Mn(SCN)₂ (#12) by r2SCAN+rVV10 -> bulk modulus 23 GPa
cubic SrF₂ by r2SCAN -> bulk modulus 74 GPa; vs experimental value: bulk modulus 74 GPa
MgCN₂ (#58) by r2SCAN+rVV10 -> bulk modulus 99 GPa
magnesium niobium oxide (MgNbO₃) (#161) by r2SCAN -> bulk modulus 185 GPa
ThScAu₂InSn (#115) by r2SCAN -> bulk modulus 96 GPa
Ca₃Fe₂B₄C₄AsP (#41) by r2SCAN -> bulk modulus 109 GPa
NiCu₇ intermetallic (#225) by r2SCAN -> bulk modulus 172 GPa
copper beryllium oxide (CuBe₄O₅) (#115) by r2SCAN+U -> bulk modulus 212 GPa
BiMoO4 (Pna21) by r2SCAN+U -> bulk modulus 88 GPa
copper nickel oxide (Cu₂NiO₂) (#15) by r2SCAN+U -> bulk modulus 82 GPa
Zr7N8 (Cmcm) by r2SCAN -> bulk modulus 243 GPa
manganese molybdenum nitride (MnMoN₂) (#160) by r2SCAN -> bulk modulus 256 GPa
Lu4Cu4Mn3FeSc4O20 (Cm) by r2SCAN+U -> bulk modulus 158 GPa
barium nickel oxide (BaNi₂O₂) (#141) by r2SCAN -> bulk modulus 81 GPa
MnRhBi₃ intermetallic (#65) by r2SCAN+rVV10 -> bulk modulus 47 GPa
K₃Ta₂TcO₈F (#63) by r2SCAN -> bulk modulus 149 GPa